First-principles data

We ran LDA on neutral V_Al (site 6 of 8) in IrRh2Al8 [P1] (33-atom cell, μi = μi(pure element)) (remark: doubtful: it includes the strain energy of another functional's geometry) and found that its formation enthalpy is 1.5 eV.
We ran r²SCAN on YLuCu4O8 [I-4] and found that its N(E) within ~0.4 eV of EF is 0.240 states/eV per atom, its degree of spin polarisation around EF is 87.62 %, its largest local magnetic moment (spin contribution) is 0.322 Bohr magnetons and its mixing enthalpy with respect to I41/a YCu2O4 and I41/a LuCu2O4 is 0.244 meV atom⁻¹.
When In2Al6AsSb7 [P3m1] is calculated with GGA-PBEsol, the calculated energy gap between occupied and unoccupied states is 0.027 eV.
We ran r²SCAN on the (110) surface of ScZrNi2 [Fm-3m] (4.5 Å film) and found that its work function Φ is 3.4 eV.
When Ta substituting for W (site 2 of 2) in W2V2S5Se3 [P3m1] (1 in 6) is calculated with vdW-DF2, the N(E) within ~0.4 eV of EF is 0.325 states/eV per atom, the degree of spin polarisation around EF is -28.68 %, the net spin magnetic moment per cell is 5.647 Bohr magnetons and the largest local magnetic moment (spin contribution) is 1.084 Bohr magnetons.
We ran HSE on ordered Mg0.5Zn0.5Ga3 [P4/mmm] and found that its N(E) within ~0.4 eV of EF is 0.331 states/eV per atom.
When the (10-10) face of SrPd2In [P63/mmc] (slab thickness = 11.9 Å) is calculated with HSE, the work function Φ is 3.4 eV.
When the (10-10) surface of GaAl2P3 [P31m] (5.8 Å film) is calculated with r²SCAN, the surface energy σ is 0.9 J m⁻².
When neutral Ag_Au in AuAgIn [I4mm] (27-atom cell, μi = μi(pure element)) is calculated with HSE (remark: doubtful: it includes the strain energy of another functional's geometry), the formation enthalpy is 0.3 eV.
We ran HSE on Hf3Ir5B2 [P4/mbm] and found that its N(E) within ~0.4 eV of EF is 0.194 states/eV per atom.
When Zr_Ti in L12 TiPt3 (substituted fraction x = 1/8) is calculated with r²SCAN, the substitution energy is -0.6 eV.
When Sb_Se (site 3 of 3) in ordered PbS0.625Se0.375 [Cm] (16.7% Sb doping) is calculated with GAM (remark: doubtful), the net spin magnetic moment per cell is 0.166 Bohr magnetons and the largest local magnetic moment (spin contribution) is 0.026 Bohr magnetons.